Al0.25Ga0.75N/Al0.75Ga0.25N on GaN(0001) by HSE06 + spin-orbit coupling -> electron barrier from the first layer into the second 0.635 eV, calculated first layer's gap 3.683 eV, calculated second layer's gap 4.544 eV
GaP1−xSbx (x = 0.0625)–AlP heterointerface, coherently strained to (110)-oriented GaP by HSE06 + spin-orbit coupling -> electron barrier from the first layer into the second -0.538 eV, hole barrier from the first layer into the second 0.858 eV, calculated first layer's gap 1.874 eV, calculated second layer's gap 2.193 eV
YScxLu1−xO3 (x = 0.5)–SrSnO3 heterointerface, coherently strained to (001)-oriented YSc0.5Lu0.5O3 by a dielectric-dependent hybrid + spin-orbit coupling (remark: this method failed a lab check: barrier for electrons) -> electron barrier from the first layer into the second -3.254 eV
LaScO3–La0.5Y0.5Sc0.5In0.5O3 heterointerface, coherently strained to (001)-oriented KTaO3 by a dielectric-dependent hybrid + spin-orbit coupling (remark: this method failed a lab check: barrier for electrons) -> electron barrier from the first layer into the second 0.214 eV
Al0.5Ga0.5As0.4375P0.5625/Zn0.125Cd0.25Mg0.625S on Ge(110) by HSE06 + spin-orbit coupling (remark: this method failed a lab check: barrier for electrons) -> electron barrier from the first layer into the second -0.291 eV
InxGa1−xP (x = 0.75)–InxGa1−xP (x = 0.875) heterointerface, coherently strained to (001)-oriented InP by HSE06 + spin-orbit coupling -> electron barrier from the first layer into the second -0.039 eV, hole barrier from the first layer into the second 0.047 eV, calculated first layer's gap 1.337 eV, calculated second layer's gap 1.345 eV
Ge–MgS1−xSex (x = 0.0625) heterointerface, coherently strained to (110)-oriented Ge by HSE06 + spin-orbit coupling (remark: this method failed a lab check: barrier for electrons) -> electron barrier from the first layer into the second 0.475 eV
InxGa1−xAs (x = 0.5)–AlAs1−xSbx (x = 0.8125) heterointerface, coherently strained to (001)-oriented InP by HSE06 + spin-orbit coupling -> electron barrier from the first layer into the second 0.818 eV, hole barrier from the first layer into the second -0.273 eV, calculated first layer's gap 0.652 eV, calculated second layer's gap 1.197 eV